When the Vac_{C}^{0} defect (next to 6 Hf) in Hf3TiC2N2 (P4/mmm) (32-atom cell, μi = μi(pure element)) is calculated with GGA-PBEsol, the defect formation energy is 1.72 eV.
We ran HSE on InGa4Sb5 (Imm2) and found that its volume is 30.0 Å³ per atom.
We ran vdW-DF-C09 on a (110)-oriented surface of BaCoTaO5 (C2/c) (slab thickness = 10.6 Å) and found that its electron affinity is 3.79 eV.
When the (110) surface of Sc4NiCu3 (P4/mmm) (11.2 Å film) is calculated with HSE, the work function is 3.48 eV.
We ran MACE-MPA-0 (machine-learned potential) on Pt2Ni3Cu (P4/mmm) and found that its volume is 12.8 Å³ per atom.
When a (110)-oriented surface of AuIn8 (I4/mmm) (slab thickness = 13.9 Å) is calculated with HISS (remark: doubtful: it includes the strain energy of another functional's geometry), the surface energy is 0.34 J/m².
When the S_{O} defect in Ra2ScPtO6 (Fm-3m) (site fraction 1/24) is calculated with r²SCAN, the density of states within about 0.4 eV of the Fermi level is 0.554 states/eV per atom.
We ran HSE on the Bi_{Zn} defect in kesterite CZTS (site fraction 1/4) and found that its calculated widest gap near the Fermi level is 1.159 eV and its calculated gap between filled and empty levels is 0.000 eV.
We ran GGA-PBEsol on the Vac_{N}^{0} defect in Ca2CoPtN (P4/mmm) (30-atom host supercell) and found that its density of states within about 0.4 eV of the Fermi level is 0.587 states/eV per atom, its spin polarisation near the Fermi level is -13.91 %, its net spin moment of the cell is 2.023 μB and its largest spin moment on one atom is 1.119 μB.
We ran GGA-PBEsol on Cu substituting for Os in PuOsB4 (Cmmm) (1 in 4) (remark: not the ground state) and found that its substitution energy is 0.94 eV.
We ran GGA-PBEsol on a (010)-oriented surface of Sc6IrCo5 (Cmmm) (slab thickness = 6.6 Å) and found that its density of states within about 0.2 eV of the Fermi level is 1.063 states/eV per atom and its largest spin moment on one atom is 0.001 μB.
When the Vac_{O}^{0} defect (3-fold site) in RbKI2O6 (Pm) (30-atom cell, μi = μi(pure element)) is calculated with r²SCAN (remark: doubtful: two programs disagree under PBEsol), the defect formation energy is 1.62 eV.